DFT results

an O vacancy with added F near the interface of SiO2 on Si0.75Ge0.25(001) strained to Si (0.3 Å into the Si0.75Ge0.25 from interface 1) was studied in DFT-HSE06 (remark: one site in one model; not checked against measurements), where its binding energy of F relative to an interstitial F 8.4 Å into the Si0.75Ge0.25, E_F at the VBM of Si0.75Ge0.25 (positive = bound) equals 1.86 eV, its binding energy (positive if bound) relative to interstitial F 8.4 Å into the Si0.75Ge0.25, Fermi level at mid-gap of Si0.75Ge0.25 equals 1.86 eV and its binding energy (bound if positive) versus interstitial F at a depth of 8.4 Å in Si0.75Ge0.25, Fermi energy at the CBM of Si0.75Ge0.25 equals 1.64 eV.